First-principles data

Q: What does r2SCAN meta-GGA give for Na2NbSi4O11 (space group I4/m)?
A: The rigidity modulus is 46 GPa and the E-modulus is 110 GPa.

Task: estimate the r2SCAN meta-GGA result for Mn4GeSb (space group P4mm, #99).
Answer: rigidity modulus 34 GPa and E-modulus 87 GPa

Task: estimate the r2SCAN meta-GGA result for Ti2NbO3 (space group P4/mmm, #123).
Answer: rigidity modulus 94 GPa and E-modulus 248 GPa

Q: What does r2SCAN meta-GGA give for Zr3C2Cl2 (space group R-3m)?
A: The rigidity modulus is 32 GPa and the E-modulus is 80 GPa.

Task: estimate the r2SCAN meta-GGA result for Mo2N3 (space group P63/mcm, #193).
Answer: rigidity modulus 214 GPa and E-modulus 528 GPa

Q: What does r2SCAN+rVV10 give for Nb5Tl2Te2 (space group P4/mmm)?
A: The rigidity modulus is 23 GPa and the E-modulus is 60 GPa.

Task: estimate the r2SCAN meta-GGA result for Ni15OsIr2Zn2 (space group R-3m, #166).
Answer: rigidity modulus 102 GPa and E-modulus 266 GPa

Q: What does DFT (PBEsol) give for La2NiBi (space group Pnma, #62)?
A: The rigidity modulus is 24 GPa and the E-modulus is 64 GPa.

Q: What does r2SCAN+rVV10 give for Cs2Sc4O7 (space group P21/c)?
A: The rigidity modulus is 36 GPa and the E-modulus is 96 GPa.

Q: What does r2SCAN meta-GGA give for Cs2Ni(CN)4 (space group C2/m, #12)?
A: The rigidity modulus is 4 GPa and the E-modulus is 11 GPa.

Q: What does r2SCAN meta-GGA give for LaIn3 (space group Pm-3m, #221)?
A: The rigidity modulus is 30 GPa and the E-modulus is 76 GPa.

Task: estimate the r2SCAN meta-GGA result for BaAl3O(BO3)3 (space group P213, #198).
Answer: rigidity modulus 15 GPa and E-modulus 35 GPa